Calculated properties

According to MS1, a (001)-oriented surface of SrCrO4 (I4_1/a, No. 88) (12.3 Å thick film) has an ionization potential of 7.2 eV. According to SCAN, a (100)-oriented surface of CaAl2Se4 (I422, No. 97) (14.9 Å thick film) has an ionization potential of 6.4 eV. At the DFT (PBEsol) level, a thin (110)-oriented layer of VCoAs (~8 Å thick, indexed on the ordered crystal's axes) shows an ionization potential of 4.8 eV. At the DFT (PBEsol) level, a (100)-oriented surface of SrTe2 (I4/mcm, No. 140) (13.8 Å thick film) shows an ionization potential of 4.5 eV. According to rev-vdW-DF2, a nanosheet of Pb2CdI6 (P-31m, No. 162) (1 monolayer) has an ionization potential of 6.4 eV. According to HSE06 hybrid DFT, a (110)-oriented surface of clinopyroxene NaFeGe2O6 (13.1 Å thick film) (remark: not the ground state) has an ionization potential of 8.1 eV. At the DFT (PBEsol) level, a (010)-oriented surface of SnZnGe2O6 (C2/c, No. 15) (10.2 Å thick film) shows an ionization potential of 6.2 eV. At the v2-sregTM level, the (001) surface of CsTeSe3 (P21/c) (13.1 Å film) shows an ionization potential of 3.9 eV.